First-principles data

Crystal; Symmetry; System; Method; Density of states within about 0.4 eV of the Fermi level [states/eV per atom]
Ca2GaIn3Zn4; P-4m2, #115; -; DFT (PBEsol); 0.354
La2MgY; I-4m2, #119; neutral antisite magnesium on the lanthanum sublattice (MgLa) (site 2 of 2), 36-atom cell; hybrid DFT (HSE06); 1.204